DFT results

compound  space group  system  functional  result
Cd2Se3S  P21  temperature: 600, bands: hse06, carriers: holes, doping: 19  phonons at Γ and the response to a field (r²SCAN+rVV10)  total (electronic + ionic) dielectric constant passed to AMSET 15.0; effective polar optical phonon energy 19 meV
CuFeO5P  Pnma  gap: own, wavelength: 589, thickness: 30  r²SCAN+U with independent particles and r²SCAN+U's gap  linear absorption coefficient at a wavelength of 589 nm 3.10 per μm; photovoltaic efficiency limit for an absorber thickness of 30 nm 7.4 %; independent-particle electronic dielectric constant 4.53
La2IrO6  P21/c  -  Boltzmann equation in r²SCAN  fraction of the phonon thermal conductivity carried by interband tunneling at room temperature (r2SCAN BTE) 7.18 %; r2SCAN BTE mode-averaged phonon linewidth normalized by frequency at room temperature 2.47 %
AlAg2O2  P-3m1  -  r²SCAN  volume 12.3 Å3/atom